When C28H32N6 [P-1] is calculated with r²SCAN+rVV10, the single-crystal elastic constant C24 is -2.4 GPa, the single-crystal elastic constant C25 is 2.3 GPa, the single-crystal elastic constant C26 is 0.1 GPa, the single-crystal elastic constant C34 is 2.1 GPa, the single-crystal elastic constant C35 is -2.8 GPa and the single-crystal elastic constant C36 is -1.1 GPa. We ran r2SCAN on S2SeZn3 [Cc, monoclinic] and found that its single-crystal elastic constant C44 is 29.5 GPa, its single-crystal elastic constant C55 is 29.3 GPa, its single-crystal elastic constant C66 is 38.2 GPa, its single-crystal elastic constant C15 is 12.4 GPa, its single-crystal elastic constant C25 is -12.4 GPa and its single-crystal elastic constant C35 is -0.1 GPa. When Hg2La [P6/mmm, hexagonal] is calculated with r2SCAN, the single-crystal elastic constant C11 is 125 GPa, the single-crystal elastic constant C12 is 49.8 GPa, the single-crystal elastic constant C13 is 43.5 GPa, the single-crystal elastic constant C33 is 51.7 GPa and the single-crystal elastic constant C44 is 20.4 GPa. We ran r²SCAN+U on Sr2FeWO6 [P21/c] and found that its single-crystal elastic constant C11 is 222 GPa, its single-crystal elastic constant C12 is 94.0 GPa, its single-crystal elastic constant C13 is 127 GPa, its single-crystal elastic constant C22 is 190 GPa, its single-crystal elastic constant C23 is 109 GPa and its single-crystal elastic constant C33 is 228 GPa. When Ca2SrTe3 [P-3m1, trigonal] is calculated with r²SCAN+rVV10, the single-crystal elastic constant C11 is 71.9 GPa, the single-crystal elastic constant C12 is 20.3 GPa, the single-crystal elastic constant C13 is 27.2 GPa, the single-crystal elastic constant C33 is 65.7 GPa, the single-crystal elastic constant C44 is 33.2 GPa and the single-crystal elastic constant C14 is 9.8 GPa. When AsS4Y [P-1, triclinic] is calculated with r²SCAN+rVV10, the single-crystal elastic constant C44 is 7.2 GPa, the single-crystal elastic constant C55 is 11.4 GPa, the single-crystal elastic constant C66 is 16.2 GPa, the single-crystal elastic constant C14 is 3.9 GPa, the single-crystal elastic constant C15 is -6.0 GPa and the single-crystal elastic constant C16 is -13.7 GPa.